crystal; symmetry; method; cell volume per atom [Å³/atom]
orthorhombic titanium palladium silicide TiPd3Si3; Pnma; r²SCAN; 15.0
monoclinic gallium carbide Ga3C; C2; r²SCAN; 16.7
monoclinic AsIn2Se6V; Pc; r2SCAN+rVV10; 25.3
orthorhombic Ni2·H2O; Pma2; r2SCAN+rVV10; 8.6
rhombohedral H2Hf2Mg3N6O2Ta2; R-3m; PBEsol; 10.0
BaCu6Ga6; P4/mbm; r²SCAN; 16.1
triclinic strontium zinc titanium nitride Sr2Zn2TiN4; P-1; r²SCAN; 14.9
tetragonal BeN4P2; I-4; r²SCAN; 9.1